First-principles data

Calculations on an ordered alloy with arsenic at a site fraction x = 1/8 on the phosphorus sublattice of InP (space group F$\bar{4}$3m, #216) (neutral In8P7As cell of symmetry F-43m, in shear on (111) along [11-2], other stresses relaxed) with r²SCAN yield a true shear stress (at 1.4% shear strain) of 0.36 GPa, a true shear stress (at 3.5% shear strain) of 0.87 GPa, a true shear stress (at 7% shear strain) of 1.63 GPa, a true shear stress (at 10.5% shear strain) of 2.28 GPa, a true shear stress (at 14% shear strain) of 2.83 GPa and a true shear stress (at 17.5% shear strain) of 3.28 GPa.
Calculations on interstitial O in amorphous In-Ga oxide (In:Ga = 2:1) (at a site where it rests at charge 0 as a peroxide ion, with O bonded to Ga at 2.07 Å, In at 2.31 Å, In at 2.55 Å, and O bonded to In at 2.14 Å, In at 2.19 Å) with DD-PBE0 (remark: a learned potential made the glass; not checked against measurements, and a related check on crystals missed; a single hole may be bound too weakly; one site in one model) yield an effective correlation energy U of -0.87 eV.
Calculations on a free-standing (100) film of 6 cation layers cut from polar orthorhombic (Pca21) ZrO2 (polar axis c, 1×2 cell, bare, doped with 1 Nb for Zr and 1 N for O per 51 Å² cell, dopants in the second cation layer) with one-shot HSE06 on r2SCAN+rVV10 orbitals and geometries (remark: not checked against measurements; the k-mesh can miss a band edge) yield an ionisation energy (face near the dopants) of 8.11 eV, an ionisation energy (far face) of 8.26 eV, an electron affinity (face near the dopants) of 3.30 eV, an electron affinity (far face) of 3.45 eV and a calculated band gap (counting any surface states) of 4.81 eV.
Calculations on polar orthorhombic (Pca21) Hf0.5Zr0.5O2 with Sn on 6.25% of the cation sites ((111) film at 0% biaxial strain, one quasi-random Hf15Zr15Sn2O64 cell, uniform polarization reversal with the polar and spacer layers swapping roles) with r2SCAN+rVV10 yield a mean travel of the anions relative to the cations of 0.560 Å and an effective charge of an anion over its travel of -1.94 e.